Calculations on the product complex for SiCl3(CH2CH2CH3) + Si(O)(OSiH3)3 → SiCl3(CH2CHCH3) + Si(OH)(OSiH3)3 in the gas phase (doublet; second reactant: a molecular model of a non-bridging oxygen, which is an Si-O radical; surface modeled: silica) with ωB97X-D3(BJ) yield an entropy relative to the separated reactants at 298 K and 1 bar of -193.6 J/(mol K), a q_Hirshfeld (first reactant fragment) of 0.27 e and a net spin population (α − β) on the first reactant moiety of 1.00.
With ωB97X-D3(BJ), we obtain for the reactant-complex minimum on the gas-phase potential energy surface for the silylation MoBr4 + SiH4 → Mo(SiH3)Br3 + HBr (spin multiplicity 3) an entropy relative to the separated reactants at 298 K and 1 bar of -121.6 J/(mol K), a Mo–H bond length (additional bond between the reactants) of 1.98 Å, a MBO of the extra Mo–H bond between the two reactants of 0.24, a q_Hirshfeld (first reactant fragment) of -0.05 e and a net spin population (α − β) on the first reactant moiety of 1.97.
Calculations on the reactant complex of the gas-phase oxidative addition Rh(MeCp) + H2O → RhH(MeCp)(OH) (spin multiplicity 3) with ωB97X-D3(BJ) yield an entropy relative to the separated reactants at 298 K and 1 bar of -117.0 J/(mol K), a q_Hirshfeld (first reactant fragment) of -0.17 e and a net spin population (α − β) on the first reactant moiety of 1.96.
With ωB97X-D3(BJ) (ωB97X-V for some structures), we obtain for an intermediate in the gas-phase ligand metathesis WOF4 + AlH3 → WH(O)F3 + AlH2F (singlet state, after bond formation but before bond cleavage) an entropy relative to the separated reactants at 298 K and 1 bar of -140.9 J/(mol K).
Calculations on the reactant adduct in the vapor-phase ligand-exchange step TaBr5 + AlH(CH3)2 → TaHBr4 + Al(CH3)2Br (spin multiplicity 1) with ωB97X-D3(BJ) yield an entropy relative to the separated reactants at 298 K and 1 bar of -190.2 J/(mol K), a Ta–C bond length (additional bond between the reactants) of 2.37 Å, a MBO of the extra Ta–C bond between the two reactants of 0.66, a Ta–H bond length (additional bond between the reactants) of 2.29 Å, a MBO of the extra Ta–H bond between the two reactants of 0.12 and a q_Hirshfeld (first reactant fragment) of 0.05 e.
With ωB97X-D3(BJ), we obtain for the reactant complex of the gas-phase protolysis Ni(acac)2 + N2H4 → Ni(NH2NH)(acac) + Hacac (triplet; Hacac: acetylacetone (enol), acac: acetylacetonate) (remark: a ground state's spin is unsure) an entropy relative to the separated reactants at 298 K and 1 bar of -159.3 J/(mol K).
Calculations on the product complex for the gas-phase ligand-exchange reaction AlF3 + AlH3 → AlHF2 + AlH2F (spin multiplicity 1) with ωB97X-D3(BJ) yield an entropy relative to the separated reactants at 298 K and 1 bar of -145.6 J/(mol K), a F–Al bond length (additional bond between the reactants) of 1.84 Å, a MBO of the extra F–Al bond between the two reactants of 0.56 and a q_Hirshfeld (first reactant fragment) of -0.06 e.
Calculations on the reactant complex of the gas-phase abstraction GaF3 + SiH3 → GaF2 + SiH3F (doublet) with ωB97X-D3(BJ) yield an entropy relative to the separated reactants at 298 K and 1 bar of -123.3 J/(mol K), a Ga–Si bond length (additional bond between the reactants) of 2.70 Å, a MBO of the extra Ga–Si bond between the two reactants of 0.35, a q_Hirshfeld (first reactant fragment) of -0.27 e and a net spin population (α − β) on the first reactant moiety of 0.36.
Calculations on the reactant complex of the gas-phase ligand exchange ZnCl2 + Al(C2H5)3 → Zn(C2H5)Cl + Al(C2H5)2Cl (singlet) with ωB97X-D3(BJ) yield an entropy relative to the separated reactants at 298 K and 1 bar of -169.3 J/(mol K), a length of the shorter additional bond between the reactants (Zn-C) of 2.58 Å, a Zn-C Mayer bond index for the shorter of the additional bonds between the reactant fragments of 0.18, a d(Zn–C) of the longer extra bond linking the two reactants of 2.59 Å, a Mayer BO (Zn-C, longer additional reactant–reactant bond) of 0.18 and a q_Hirshfeld (first reactant fragment) of 0.09 e.
With ωB97X-D3(BJ), we obtain for the pre-reaction complex of the gas-phase protolysis RhCl(CO)2 + CH3OH → Rh(CH3O)(CO)2 + HCl (spin multiplicity 1) an entropy relative to the separated reactants at 298 K and 1 bar of -161.9 J/(mol K) and a q_Hirshfeld (first reactant fragment) of -0.16 e.
With ωB97X-D3(BJ), we obtain for the pre-reactive complex of WO2Cl2 and CH3OH in their gas-phase addition to form WO(CH3O)(OH)Cl2 (spin multiplicity 1) an entropy relative to the separated reactants at 298 K and 1 bar of -157.1 J/(mol K) and a q_Hirshfeld (first reactant fragment) of -0.26 e.
Calculations on the reactant complex of the gas-phase reaction Si(CH3)2(N(CH3)2)2 + cyclo[OSiH2OSiH2] → Si(CH3)2(N(CH3)2)(OSiH2OSiH2N(CH3)2) (singlet; second reactant: a molecular model of a siloxane ring of two Si; surface modeled: silica) with ωB97X-D3(BJ) yield an entropy relative to the separated reactants at 298 K and 1 bar of -199.1 J/(mol K) and a q_Hirshfeld (first reactant fragment) of 0.30 e.
With ωB97X-D3(BJ), we obtain for the reactant adduct in the vapor-phase ligand-exchange step IrF6 + AlH(CH3)2 → IrHF5 + Al(CH3)2F (quartet state) an entropy relative to the separated reactants at 298 K and 1 bar of -133.3 J/(mol K), a F–Al bond length (additional bond between the reactants) of 1.92 Å, a MBO of the extra F–Al bond between the two reactants of 0.48, a q_Hirshfeld (first reactant fragment) of -0.21 e and a net spin population (α − β) on the first reactant moiety of 2.01.
With ωB97X-D3(BJ), we obtain for the reactant complex of the gas-phase ligand exchange Rh(C2H4)2Cp + Al(CH3)3 → Rh(C2H4)2(CH3) + Al(CH3)2Cp (spin multiplicity 1) an entropy relative to the separated reactants at 298 K and 1 bar of -206.9 J/(mol K), a Rh–Al bond length (additional bond between the reactants) of 2.88 Å, a MBO of the extra Rh–Al bond between the two reactants of 0.14 and a q_Hirshfeld (first reactant fragment) of 0.33 e.
With ωB97X-D3(BJ), we obtain for the product complex for the gas-phase ligand-exchange reaction TaF5 + SiH2Cl2 → TaClF4 + SiH2ClF (spin multiplicity 1) an entropy relative to the separated reactants at 298 K and 1 bar of -149.4 J/(mol K) and a q_Hirshfeld (first reactant fragment) of -0.08 e.
Calculations on the Si(CH3)3(OCH3)···C6H5OH reactant complex on the gas-phase pathway to Si(CH3)3(OC6H5) + CH3OH (singlet; second reactant: a molecular model of a phenolic hydroxyl; surface modeled: an oxidised carbon mask, or a resist) with ωB97X-D3(BJ) yield an entropy relative to the separated reactants at 298 K and 1 bar of -158.9 J/(mol K) and a q_Hirshfeld (first reactant fragment) of 0.09 e.
With ωB97X-D3(BJ), we obtain for an intermediate in the gas-phase ligand metathesis InCl3 + AlI3 → InCl2I + AlClI2 (singlet state, after bond formation but before bond cleavage) an entropy relative to the separated reactants at 298 K and 1 bar of -161.9 J/(mol K) and a q_Hirshfeld (first reactant fragment) of -0.04 e.
Calculations on the reactant adduct in the vapor-phase ligand-exchange step Al(CH3)3 + AlI3 → Al(CH3)2I + Al(CH3)I2 (spin multiplicity 1) with ωB97X-D3(BJ) yield an entropy relative to the separated reactants at 298 K and 1 bar of -147.7 J/(mol K) and a q_Hirshfeld (first reactant fragment) of 0.30 e.
Calculations on an intermediate of the gas-phase ligand exchange MoO2I2 + Al(CH3)2Cl → MoO2ClI + Al(CH3)2I (singlet, with both the old and the new bonds) with ωB97X-D3(BJ) yield an entropy relative to the separated reactants at 298 K and 1 bar of -175.9 J/(mol K) and a q_Hirshfeld (first reactant fragment) of 0.07 e.
With ωB97X-D3(BJ), we obtain for the prereaction complex for the SiCl2(CH2CH2CH3)(OSiF(OSiH3)2) + HCl channel of the gas-phase SiCl3(CH2CH2CH3) + SiF(OH)(OSiH3)2 reaction (singlet; second reactant: a molecular model of a silanol beside a fluoride; surface modeled: silica) an entropy relative to the separated reactants at 298 K and 1 bar of -197.9 J/(mol K) and a q_Hirshfeld (first reactant fragment) of 0.11 e.
With ωB97X-D3(BJ), we obtain for the product complex of the gas-phase abstraction Ni(tmeda)Cl2 + H → Ni(tmeda)Cl + HCl (doublet; tmeda: tetramethylethylenediamine) an entropy relative to the separated reactants at 298 K and 1 bar of -83.5 J/(mol K), a Cl–H bond length (additional bond between the reactants) of 2.09 Å, a MBO of the extra Cl–H bond between the two reactants of 0.14, a q_Hirshfeld (first reactant fragment) of -0.09 e and a net spin population (α − β) on the first reactant moiety of 1.00.
With ωB97X-D3(BJ), we obtain for the reactant complex of the gas-phase oxidative addition Ru(chd)(CO)2 + SiH2Cl2 → RuH(SiHCl2)(chd)(CO)2 (singlet; chd: 1,3-cyclohexadiene) an entropy relative to the separated reactants at 298 K and 1 bar of -173.9 J/(mol K), a Ru–Cl bond length (additional bond between the reactants) of 2.56 Å, a MBO of the extra Ru–Cl bond between the two reactants of 0.34 and a q_Hirshfeld (first reactant fragment) of -0.07 e.
With ωB97X-D3(BJ), we obtain for an intermediate in the gas-phase ligand metathesis In(CH3)3 + AlI3 → In(CH3)2I + Al(CH3)I2 (multiplicity 1, old and new bonds coexisting, off-pathway) an entropy relative to the separated reactants at 298 K and 1 bar of -185.5 J/(mol K) and a q_Hirshfeld (first reactant fragment) of 0.18 e.
With ωB97X-D3(BJ), we obtain for the product complex for the gas-phase ligand-exchange reaction AlCl3 + Al(C2H5)3 → Al(C2H5)Cl2 + Al(C2H5)2Cl (spin multiplicity 1) an entropy relative to the separated reactants at 298 K and 1 bar of -174.7 J/(mol K), a Cl–Al bond length (additional bond between the reactants) of 2.32 Å, a MBO of the extra Cl–Al bond between the two reactants of 0.59 and a q_Hirshfeld (first reactant fragment) of 0.05 e.